1. YRh3B2 (space group P6/mmm, #191): DFT (r2SCAN) unsigned quadrupole coupling constant (QCC) of B 0.407 MHz, highest B NQR frequency 0.204 MHz
2. Mn(OH)Br (space group P63mc, #186): hybrid DFT (HSE06) magnitude of the largest Mn magnetic moment within atomic spheres 4.28 μB